First-principles data

crystal; symmetry; system; method; calculated bandgap energy [eV]
Al6Pd3Fe2Li; P-3m1; -; r2SCAN meta-GGA; 0.00
Co2IrSn; Cmcm; no spin; r2SCAN meta-GGA; 0.00
LiAlH4; P21/c; -; r2SCAN0; 5.85
Ba2SbI; R-3m; -; HSEsol; 1.49